We ran r2SCAN on melt-quenched amorphous Li2O/B2O3-doped SiO2 (6.6 mol% Li2O and 3.9 mol% B2O3) (remark: a learned potential made the glass) and found that its static relative permittivity is 4.52.
When melt-quenched amorphous SiO2-B2O3-BaO (16.3 mol% B2O3 and 9.3 mol% BaO, balance SiO2) is calculated with r2SCAN (remark: a learned potential made the glass), the static relative permittivity is 4.71.